Computed values

rhombohedral ZnMgSe2 in R-3m, (10-10) biaxial strain, ε = -3.6%
functional: DFT (PBEsol)
theoretical smallest direct gap: 0.681 eV

triclinic WNb4 in P-1
functional: rMS-RPBEl
theoretical band gap: 0.00 eV